Calculated properties

RPBE//rev-vdW-DF2 gives the reaction NH3* → NH2* + H* on Mo(110) precovered with 1.7 acac per nm² (1.75 nm² cell, acac: acetylacetonate) (remark: not checked against measurements; the search may have missed a lower arrangement of the layer) a reaction energy for separately adsorbed reactants and products of -0.93 eV.
PBEsol on HSE06 geometries gives a vacancy on the Si sublattice next to a vanadium-on-Si substitution in 4H-SiC (4H polytype, charge -2, spin 1/2, on the hexagonal site of Si and the quasi-cubic site of Si, about C1 symmetry, nucleus: V with 4 C at 1.77 to 2.08 Å, part of the defect, 4.38 Å from the atom with the most spin) (remark: the ground state is unsure) a Voronoi spin population of the atom of -0.013 electrons.
binary-encounter-Bethe (BEB) theory on G0W0 levels//ωB97X-D3(BJ) predicts that gaseous SbHF (name: fluorohydridoantimony) (remark: this method missed its lab check) has a peak total electron-impact ionisation cross-section of 5.94 Å².
ωB97M-V with measured sublimation enthalpies and rev-vdW-DF2's formation energy of the solid gives the reaction 5 Al(CH3CH(CH2)CH3)3(g) + Ni(tmeda)Cl2(g) → NiAl3(s) + 2 AlCl(g) + 11 CH3C(CH2)CH3(g) + 6 CH3CCH(g) + C2H2(g) + 2 HCN(g) + 35/2 H2(g) (tmeda: tetramethylethylenediamine) (remark: this method missed its lab check) a 298 K reaction enthalpy of 29.09 eV.
LC-ωPBE-D3(BJ)/SMD//B3LYP-D4 predicts that the aqueous oxidation of the Si-Si bond of SiH2(NH2)-SiH3 (a cluster model of silicon-rich nitride) by HO2⁻ (with 3 more explicit water molecules and 1 mol dm⁻³ etchant, oxidation in more than one step, not the most favourable route found) (remark: this method missed its lab check) has a free energy of activation ΔG_act (25 °C, max. rise from reactants or any prior minimum) of 48.2 kJ mol⁻¹.
r2SCAN+rVV10 predicts that the reaction O-H* + InMe3 → O-InMe2* + CH4 (first ligand exchange) on AlN(10-10), with one OH on each top Al and one H on each top N (0.93 nm² cell) has a ΔE_ZPE of the intrinsic activation barrier (adsorbed state → TS) of -0.12 eV, a ZPE(TS) − ZPE(separated reactants) of -0.05 eV, a ΔE_ZPE of adsorption, prior to reaction of 0.07 eV and a ΔZPE of reaction (separated reactants → separated products) of 0.02 eV.
r2SCAN predicts that RuSi in Pm3̄m, no. 221 (stretched equally in all directions within (100), thickness unconstrained) has a change in volume when biaxially strained by 0.8% of 1.2 %, a change in volume when biaxially strained by 2% of 3.0 %, a change in volume when biaxially strained by 4% of 6.2 % and a change in volume when biaxially strained by 6% of 9.5 %.
rev-vdW-DF2 on r2SCAN+rVV10 geometries predicts that the reaction Ge-Ge + HF → Ge-F + H-Ge of one molecule with one Ge-Ge bond in non-crystalline GeSe (one bond, 2.62 Å, low-TS site, attacked Ge: 2 Se, 2 Ge, leaving Ge: 1 Se, 2 Ge, at 81° and 101° to the bond) (remark: not checked against measurements; a learned potential made the glass) has an energy of the pre-reaction complex relative to the gas-phase molecule and the bare glass of 0.29 eV.